When Fe$_{2}$MnO$_{4}$ in I-4, tetragonal is calculated with r2SCAN+U, the crystal density is 3.93 g/cm^3 and the energy above the lowest-energy combination of other phases is 150 meV/atom. As measured, Fe2MnO4 (spinel, Fd-3m) has a density of 4.8 g/cm³.

We ran DFT (r2SCAN) on FeB-type BMn and found that its crystal density is 6.56 g/cm^3, its atomization energy per atom is 5.18 eV atom⁻¹ and its electronic DOS g(E$_{F}$) is 0.193 per eV per atom. Measurements on BMn (Pnma) find a density of 6.2 g/cm³ (288 K).

When ClLa$_{4}$S$_{4}$Y in C2/m, monoclinic is calculated with DFT (r2SCAN), the crystal density is 5.48 g/cm^3, the energy above the lowest-energy combination of other phases is 34 meV/atom, the atomization energy per atom is 5.57 eV atom⁻¹ and the electronic DOS g(E$_{F}$) is 0.58 per eV per atom.

When Br$_{2}$Mg$_{2}$Pt in P-3m1, trigonal is calculated with r2SCAN+rVV10, the crystal density is 5.87 g/cm^3, the energy above the lowest-energy combination of other phases is 343 meV/atom, the atomization energy per atom is 3.58 eV atom⁻¹ and the electronic DOS g(E$_{F}$) is 0.03 per eV per atom.